Calculated properties

GLLB-SC predicts that ordered Hf0.5Zr0.5Mo2O8 (#5) (at p = 20 GPa) has a mh* (harmonic average over directions) of 2.939 m₀.
r2SCAN meta-GGA gives CsO2Cl (Cmcm) (-1.5% biaxial strain in the (100) plane) a mh* (harmonic average over directions) of 2.102 m₀.
r²SCAN+D3(BJ) predicts that C6H22Br4N2Sn (#2) (at p = 2 GPa) (remark: doubtful) has a mh* (harmonic average over directions) of 2.323 m₀.
r²SCAN+D3(BJ)-ATM predicts that C16H10ZnN4S4 (#5) ((010) plane strained biaxially by +1%) has a mh* (harmonic average over directions) of 4.286 m₀, an E(ε) − E(0) of 0.083 meV per atom and a mean in-plane stress (negative in compression) of 0.122 GPa.
HSE06 hybrid DFT gives MgLa2O4 (#64) (remark: doubtful) a mh* (harmonic average over directions) of 1.740 m₀.
r²SCAN+D3(BJ) gives C14H16Cl2N2O6 (#2) (at p = 2 GPa) (remark: doubtful) a mh* (harmonic average over directions) of 4.075 m₀.
GGA-PBEsol gives HgCoC4N4Se4 (#82) ((001) plane strained biaxially by -0.8%) (remark: doubtful: it relaxed to a cell whose proportions differ from the given one's by over 8%) a mh* (harmonic average over directions) of 1.925 m₀, a maximum spin magnetic moment on a single atom of 2.248 μ_B, an E(ε) − E(0) of 0.145 meV per atom and a mean in-plane stress (negative in compression) of -0.109 GPa.
optB88-vdW gives Mg4CdZnS6 (#10) (at p = 4 GPa) a mh* (harmonic average over directions) of 0.784 m₀.
r2SCAN meta-GGA gives CsAgSe (#63) (remark: doubtful) a mh* (harmonic average over directions) of 1.331 m₀.
mBEEF predicts that C3H6N10O3 (#1) (at p = 2 GPa) has a mh* (harmonic average over directions) of 1.926 m₀.
r²SCAN-L predicts that C4H11NO2 (#14) (at p = 4.5 GPa) has a mh* (harmonic average over directions) of 1.614 m₀.
r2SCAN meta-GGA predicts that ordered Ti0.5Zr0.5O2 (#12) (-3% uniaxial strain parallel to [001]) (remark: doubtful) has a mh* (harmonic average over directions) of 3.489 m₀.
HLE17 predicts that Ba3MgTa2O9 (#164) (remark: doubtful) has a mh* (harmonic average over directions) of 1.554 m₀.
r²SCAN+D3(BJ) gives C2H6Br5SeTa (#36) (under biaxial strain of +1.6% in the (100) plane, other dimensions fixed) a mh* (harmonic average over directions) of 2.979 m₀, an E(ε) − E(0) of 0.660 meV per atom and a mean in-plane stress (negative in compression) of 0.306 GPa.
GAM gives TiSiO4 (#4) (remark: doubtful) a mh* (harmonic average over directions) of 2.524 m₀.
GGA-PBEsol predicts that ZnB2GeO6 (#148) (remark: doubtful) has a mh* (harmonic average over directions) of 1.914 m₀.
r2SCAN meta-GGA predicts that K2NiF4-type Ca2GeO4 ((100) plane strained biaxially by +0.75%) has a mh* (harmonic average over directions) of 1.298 m₀, a median optical transition energy E_med of 9.751 eV, an E(ε) − E(0) of 1.156 meV per atom and a mean in-plane stress (negative in compression) of 2.445 GPa.
r2SCAN meta-GGA predicts that AuRhGeS4 (Imma) has a mh* (harmonic average over directions) of 0.594 m₀ and a median optical transition energy E_med of 3.254 eV.
HSE06+D3 gives CO2 phase I (at p = 1 GPa) (remark: doubtful) a mh* (harmonic average over directions) of 4.232 m₀.
WC gives β-CuCNS (#160) (uniaxial ε_[11-20] = +1.6%, ε⊥ = 0) a mh* (harmonic average over directions) of 0.781 m₀.
TASK predicts that C2H6N10O2 (#2) ((001) plane strained biaxially by +1%) (remark: doubtful) has a mh* (harmonic average over directions) of 5.809 m₀.
DFT-LDA gives NaInP (#2) (remark: doubtful: the gap is so narrow that the bands may be inverted) a mh* (harmonic average over directions) of 0.288 m₀.
r2SCAN meta-GGA gives NaGaCl3Br (#8) (uniaxial ε_[010] = -3.6%, ε⊥ = 0) (remark: doubtful) a mh* (harmonic average over directions) of 1.905 m₀.
r2SCAN meta-GGA predicts that Ag2ZnSiTe4 (#121) has a mh* (harmonic average over directions) of 0.182 m₀.